First-principles data

Sn(tBu)(NMe2)3 adsorbed on bare Cu(111), coverage 0.67 per nm², intact | vdW-DF2 (remark: partly dissociated, with a bond stretched by over 18%; at best metastable, as a reacted form is lower in r2SCAN+rVV10) | shortest adsorbate–surface Sn–Cu distance: 2.75 Å